crystal & space group & case & expt. & functional & remark & result \\
\hline
ScHf$_6$N$_8$ & Fm$\bar{3}$m & neutral Sc on the Hf site (ScHf), supercell of 30 atoms & - & r²SCAN & - & electronic density of states near the Fermi level (within about 0.4 eV) 0.141 states/eV per atom \\
BaZnGe$_3$ & I4mm & Au-for-Zn substitution (AuZn), substitution level 1/5 & - & BEEF-vdW & doubtful: it includes the strain energy of another functional's geometry & substitutional energy -0.47 eV \\
ZrTaSn$_2$Se$_8$ & P2/m & sheet, 2 layers thick & - & HSE06+D3(BJ) & - & calculated E$_g$ 0.00 eV \\
(110)-oriented TaW$_2$Mo surface & P4mm & 6.7 Å thick film & - & HSE & - & calculated E$_g$ 0.00 eV \\
Ti$_3$Pt$_2$Si$_3$ & Cmcm & Ta-for-Ti substitution (TaTi) (15-fold site), substitution level 1/18 & - & r²SCAN & - & substitutional energy 0.57 eV \\
Mg2YAu & F-43m & Ca substituting for Y, 1 in 8 & - & r²SCAN & - & lattice parameter along the a axis 6.997 angstrom; doped-site bond distance d$_{avg}$, averaged over the 8 nearest neighbours 3.058 angstrom; ΔV$_{atom}$/V$_{atom}$ 0.678 % \\
(101)-oriented CoSn$_4$ surface & P4/nbm & 8.3 Å thick film & - & HISS+SOC & - & electronic density of states near the Fermi level (within about 0.2 eV) 0.352 states/eV per atom \\
(100)-oriented Ag$_2$Al$_2$SSe$_3$ surface & C2 & 10.8 Å thick film & - & TASK & - & ionization energy 6.59 eV \\
Sb$_2$AsS$_2$ & C2/m & Ru-for-Sb substitution (RuSb) (3-fold site), substitution level 1/12 & - & r2SCAN+D3(BJ) & - & total spin magnetic moment of the cell 0.944 Bohr magnetons; max. atomic spin moment m$_s$ 0.496 Bohr magnetons \\
SrCuFeCoF$_8$ & Cmm2 & - & - & PET-OMat-S (machine-learned potential) & - & V/N 14.2 A^3/atom \\
(110)-oriented MoAs$_2$ surface & C2/m & 12.1 Å thick film & - & LDA & - & vacuum work function 4.95 eV \\
BaAuGa2 & Cmcm & (001) surface, 7.2 Å film & - & GGA-PBEsol & - & vacuum work function 3.00 eV \\
Fe3Al2Si & P63/mmc & (10-10) surface, 8.3 Å film & - & HSE & - & vacuum work function 4.45 eV \\
NaSrAs & F-43m & neutral Sr vacancy, 24-atom cell & - & PBEsol+SOC & - & total spin magnetic moment of the cell 1.967 Bohr magnetons; max. atomic spin moment m$_s$ 0.181 Bohr magnetons; largest single-atom μ$_{orb}$ (magnitude) 0.016 Bohr magnetons \\
Ti$_4$N$_3$ & I4/mmm & - & - & HISS & - & electronic density of states near the Fermi level (within about 0.2 eV) 0.366 states/eV per atom \\
In$_4$NP$_2$As & Pm & neutral As on the N site (AsN), supercell of 32 atoms & - & HSE & - & calculated ε(lowest unoccupied) − ε(highest occupied) 0.035 eV \\
(100)-oriented Ba$_6$Au$_2$Al surface & Fmmm & 8.5 Å thick film & - & LDA & doubtful: it includes the strain energy of another functional's geometry & surface energy γ 0.65 J m⁻² \\
Sc5Co2Au & Fmmm & Cu substituting for Au, 1 in 4 & - & r²SCAN & - & substitutional energy 1.67 eV \\
ThNiAl & P$\bar{6}$2m & - & a = 7.08 Å (Fe2P type, along a) & r²SCAN & - & lattice parameter along the a axis 7.017 angstrom; cell parameter along the c axis 4.075 angstrom; crystal density 9.109 g cm⁻³; mean nearest-neighbour distance 2.744 angstrom; closest atom–atom distance 2.588 angstrom \\
D03 Mn$_3$Si & - & Zn-for-Mn substitution (ZnMn) (next to 8 Mn), substitution level 1/24 & - & r²SCAN & doubtful: the cells may be in different spin or electronic states, so their differences needn't come from the stated change & doped-site bond distance d$_{avg}$, averaged over the 8 nearest neighbours 2.421 angstrom \\
FeMnAl2 & P4/mmm & - & - & r²SCAN & - & electronic density of states near the Fermi level (within about 0.4 eV) 0.819 states/eV per atom; spin polarisation near the Fermi level -45.34 %; max. atomic spin moment m$_s$ 3.076 Bohr magnetons \\
SrCaSi & P31m & Ga-for-Si substitution (GaSi) (next to 6 Ca and 3 Sr), substitution level 1/9 & - & HSEsol & doubtful & calculated ε(lowest unoccupied) − ε(highest occupied) 0.050 eV \\
Ni5Cu7 & C2/m & Ag substituting for Ni (next to 10 Cu and 2 Ni), 1 in 15 & - & r2SCAN+rVV10 & doubtful: it includes the strain energy of another functional's geometry & substitutional energy 0.47 eV \\
V$_3$MoO$_6$ & R3 & N-for-O substitution (N$_{O}$) (site 2 of 2), substitution level 1/24 & - & r²SCAN & doubtful & electronic density of states near the Fermi level (within about 0.4 eV) 0.410 states/eV per atom; spin polarisation near the Fermi level 69.44 %; total spin magnetic moment of the cell 13 Bohr magnetons; max. atomic spin moment m$_s$ 1.583 Bohr magnetons \\